With HSE06, we obtain for hexagonal CoHfYAs2 (space group P6_3mc, #186) a computed band gap Eg of 0.3 eV. With HSE06, we obtain for Li2SnN2 (space group P-3m1) a computed band gap Eg of 3.2 eV. Calculations on trigonal Gd2H2I3Br (space group P3m1, #156) with HSE06 yield a computed band gap Eg of 3.9 eV. With r2SCAN, we obtain for orthorhombic Au2S (space group Cmcm, #63) a computed band gap Eg of 0.5 eV. With HSE06, we obtain for RbCoCrF6 (space group C2/m) a computed band gap Eg of 3.7 eV. With GW (G0W0@r²SCAN), we obtain for monoclinic Mg2BiNa3O6 (space group C2/m, #12) a computed band gap Eg of 4.5 eV. Calculations on monoclinic Sn3RbCl7 (space group C2/m, #12) with HSE06 yield a computed band gap Eg of 3.1 eV. With HSE06, we obtain for rhombohedral Cs8OCl3F3 (space group R-3m, #166) a computed band gap Eg of 3.0 eV.